| compound | space group | case | theory | longitudinal modulus, as AMSET was given it [GPa] |
|---|---|---|---|---|
| CuGaSeS | Cc | temperature: 300, bands: hse06, carriers: electrons, doping: 19 | strained cells' stresses (r²SCAN) | 125 |
| alpha-GeSe | - | temperature: 600, bands: hse06, carriers: holes, doping: 19 | strained cells' stresses (r²SCAN+rVV10) | 56 |